When Bi3SbO7 [P-1] is calculated with the study of doping limits (r2SCAN, against HSE06's band edges), the p-type pinning energy relative to the VBM is 0.93 eV.

We ran the study of doping limits (r2SCAN+rVV10, against HSE06's band edges) on AgGe₂Te₃ [P-1] and found that its p-type pinning energy relative to the VBM is -0.03 eV, its n-type dopability limit below the conduction-band minimum (CBM) is 0.48 eV and its min(n-type doping limit below CBM, p-type doping limit above VBM) is -0.03 eV.

When AgCuIn₂Sn₂S₈ [C222₁] is calculated with the study of doping limits (r2SCAN+rVV10, against HSE06's band edges), the p-type pinning energy relative to the VBM is 0.69 eV and the n-type dopability limit below the conduction-band minimum (CBM) is 0.17 eV.

When ordered Mg₀.₈Cd₀.₂Te [I-4] is calculated with the study of doping limits (r2SCAN+rVV10, against HSE06's band edges), the p-type pinning energy relative to the VBM is 0.25 eV and the n-type dopability limit below the conduction-band minimum (CBM) is 0.299 eV.

When MgCd2Se3 [Cmc21] is calculated with the study of doping limits (r2SCAN+rVV10, against HSE06's band edges), the p-type pinning energy relative to the VBM is 0.00 eV and the n-type dopability limit below the conduction-band minimum (CBM) is -0.52 eV.

When tetragonal BaO₂ [I4/mmm] is calculated with the study of doping limits (r2SCAN+rVV10, against HSE06's band edges), the p-type pinning energy relative to the VBM is 0.32 eV.

We ran the study of doping limits (r2SCAN, against HSE06's band edges) on t-ZrO₂ and found that its p-type pinning energy relative to the VBM is 1.96 eV.

We ran the study of doping limits (r2SCAN, against HSE06's band edges) on ordered Sr₀.₅Ca₀.₅O₂ [C2] and found that its p-type pinning energy relative to the VBM is -0.43 eV.

We ran the study of doping limits (r2SCAN, against HSE06's band edges) on monoclinic BiScO₃ and found that its p-type pinning energy relative to the VBM is 1.20 eV.

We ran the study of doping limits (r2SCAN, against HSE06's band edges) on CuAu2SbO4 [P1] and found that its p-type pinning energy relative to the VBM is -0.07 eV.

We ran the study of doping limits (r2SCAN+rVV10, against HSE06's band edges) on CdZn4Se5 [I-4] and found that its p-type pinning energy relative to the VBM is -0.43 eV and its n-type dopability limit below the conduction-band minimum (CBM) is -0.16 eV.

We ran the study of doping limits (r2SCAN+rVV10, against HSE06's band edges) on LaGaSe₂ [R-3m] and found that its p-type pinning energy relative to the VBM is 0.57 eV and its n-type dopability limit below the conduction-band minimum (CBM) is 1.14 eV.

When Cu₂MgSiS₄ [I-42m] is calculated with the study of doping limits (r2SCAN+rVV10, against HSE06's band edges), the p-type pinning energy relative to the VBM is 0.15 eV, the n-type dopability limit below the conduction-band minimum (CBM) is 1.91 eV and the min(n-type doping limit below CBM, p-type doping limit above VBM) is 0.15 eV.

We ran the study of doping limits (r2SCAN+rVV10, against HSE06's band edges) on ordered Hg₀.₂Cd₀.₈S [I-4] and found that its p-type pinning energy relative to the VBM is 0.19 eV and its n-type dopability limit below the conduction-band minimum (CBM) is -0.43 eV.

We ran the study of doping limits (r2SCAN+rVV10, against HSE06's band edges) on In₄SnSe₈ [P-4] and found that its p-type pinning energy relative to the VBM is 0.55 eV and its n-type dopability limit below the conduction-band minimum (CBM) is -0.09 eV.

We ran the study of doping limits (r2SCAN, against HSE06's band edges) on CuIn5S8 [P-42m] and found that its p-type pinning energy relative to the VBM is 0.89 eV and its n-type dopability limit below the conduction-band minimum (CBM) is -0.14 eV.

We ran the study of doping limits (r2SCAN, against HSE06's band edges) on AgMgGaTe₃ [I-42d] and found that its p-type pinning energy relative to the VBM is 0.35 eV, its n-type dopability limit below the conduction-band minimum (CBM) is 0.55 eV and its min(n-type doping limit below CBM, p-type doping limit above VBM) is 0.35 eV.

We ran the study of doping limits (r2SCAN, against HSE06's band edges) on scheelite-type ScVO₄ and found that its p-type pinning energy relative to the VBM is 1.54 eV and its n-type dopability limit below the conduction-band minimum (CBM) is 0.21 eV.

We ran the study of doping limits (r2SCAN+rVV10, against HSE06's band edges) on alpha-BaZn₂As₂ [Pnma] and found that its p-type pinning energy relative to the VBM is -0.96 eV and its n-type dopability limit below the conduction-band minimum (CBM) is -0.05 eV.

We ran the study of doping limits (r2SCAN+rVV10, against HSE06's band edges) on LiNbO3-type MgTiO₃ and found that its p-type pinning energy relative to the VBM is 2.19 eV and its n-type dopability limit below the conduction-band minimum (CBM) is 0.49 eV.

When Si₂S [Cmcm] is calculated with the study of doping limits (r2SCAN+rVV10, against HSE06's band edges), the p-type pinning energy relative to the VBM is -0.69 eV and the n-type dopability limit below the conduction-band minimum (CBM) is -1.18 eV.

We ran the study of doping limits (r2SCAN, against HSE06's band edges) on Cd5Se4S [I-4] and found that its p-type pinning energy relative to the VBM is -0.10 eV, its n-type dopability limit below the conduction-band minimum (CBM) is -0.98 eV and its min(n-type doping limit below CBM, p-type doping limit above VBM) is -0.98 eV.

When Si₅O(PO₄)₆ [R-3] is calculated with the study of doping limits (r2SCAN, against HSE06's band edges), the p-type pinning energy relative to the VBM is 1.36 eV.

When In₂Se₂S [R3m] is calculated with the study of doping limits (r2SCAN+rVV10, against HSE06's band edges), the p-type pinning energy relative to the VBM is 0.37 eV and the n-type dopability limit below the conduction-band minimum (CBM) is -0.36 eV.

When alpha-Zn₃P₂ [P4₂/nmc] is calculated with the study of doping limits (r2SCAN, against HSE06's band edges), the p-type pinning energy relative to the VBM is -0.04 eV, the n-type dopability limit below the conduction-band minimum (CBM) is 0.33 eV and the min(n-type doping limit below CBM, p-type doping limit above VBM) is -0.04 eV.

We ran the study of doping limits (r2SCAN, against HSE06's band edges) on InNbO₃ [R3m] and found that its p-type pinning energy relative to the VBM is -0.04 eV and its n-type dopability limit below the conduction-band minimum (CBM) is 1.25 eV.

When Cs₂SiSe₄ [C2/m] is calculated with the study of doping limits (r2SCAN+rVV10, against HSE06's band edges), the p-type pinning energy relative to the VBM is -0.23 eV.

When NaBi₃Se₅ [C2/m] is calculated with the study of doping limits (r2SCAN+rVV10, against HSE06's band edges), the p-type pinning energy relative to the VBM is 0.71 eV and the n-type dopability limit below the conduction-band minimum (CBM) is 0.10 eV.

We ran the study of doping limits (r2SCAN, against HSE06's band edges) on Ba₂SrTeO₆ [R-3] and found that its p-type pinning energy relative to the VBM is 1.01 eV and its n-type dopability limit below the conduction-band minimum (CBM) is 1.51 eV.

We ran the study of doping limits (r2SCAN, against HSE06's band edges) on Na₂BeSiO₄ [Pca2₁] and found that its p-type pinning energy relative to the VBM is 1.21 eV and its n-type dopability limit below the conduction-band minimum (CBM) is 1.22 eV.

We ran the study of doping limits (r2SCAN+rVV10, against HSE06's band edges) on CuCd₂GaTe₄ [I-4] and found that its p-type pinning energy relative to the VBM is 0.08 eV and its n-type dopability limit below the conduction-band minimum (CBM) is 0.50 eV.

We ran the study of doping limits (r2SCAN+rVV10, against HSE06's band edges) on Ca₃MoO₆ [P2₁/c] and found that its p-type pinning energy relative to the VBM is 1.90 eV and its n-type dopability limit below the conduction-band minimum (CBM) is -0.28 eV.